DFT results

hybrid DFT (HSE06) run on Ba₃PtO₄ (#139), +0.5% biaxial strain in the (001) plane (remark: without LO-TO splitting) finished: ω_max(Γ) = 627 1/cm
DFT (r2SCAN) run on L12 PtPd₃, -1% biaxial strain in the (001) plane finished: lowest ω_opt(Γ) (< 0 if imaginary) = 131.4 1/cm
hybrid DFT (HSE06) run on Cs₂NaZnF₆ (#225) finished: average volume per atom = 17.1 Å³/atom
SCAN0 run on Ba5Bi2OSe (P4/mmm), on the lattice of Ba5Bi2OTe finished: calculated lowest direct band-gap energy E_dir = 1.843 eV
r2SCAN+rVV10 run on YGaI₄ (#12) finished: heat of formation = -1.43 eV per atom
PBEsol0 run on KGeO₆I (#149) finished: average volume per atom = 14.4 Å³/atom
hybrid DFT (HSE06) run on TlGa3Al2N6 (P3m1) finished: average volume per atom = 11.9 Å³/atom
DFT (r2SCAN) run on Sn₂Cu (#15) finished: average distance from the Sn site to its 12 nearest neighbors = 3.304 angstrom
hybrid DFT (HSE06) run on EuLaZn₃In (#156) finished: c13 = 24.64 GPa, c33 = 50.22 GPa, c44 = 17.15 GPa, maximum atom-resolved spin moment = 7.044 μ_B, Voigt-Reuss-Hill Poisson ratio ν_VRH = 0.261, isotropic aggregate VP = 3.342 km s⁻¹
hybrid DFT (HSE06) run on Pt₄Au (#87) (remark: doubtful: it relaxed to a cell whose proportions differ from the given one's by over 8%) finished: mean density of states in a window of roughly ±0.4 eV centred on EF = 0.632 states/eV per atom
DFT (r2SCAN) run on Ba2ScO3 (Immm), -0.75% uniaxial strain along [001] (remark: without LO-TO splitting) finished: ω_max(Γ) = 466 1/cm
DFT (PBEsol) run on K₂BaCd₂O₄ (#12) finished: isotropic shear modulus μ (Hill approximation) = 22.93 GPa, VRH Young's modulus = 58.82 GPa, Voigt-Reuss-Hill Poisson ratio ν_VRH = 0.282, isotropic aggregate VP = 3.981 km s⁻¹, transverse acoustic velocity vT in polycrystalline form = 2.192 km s⁻¹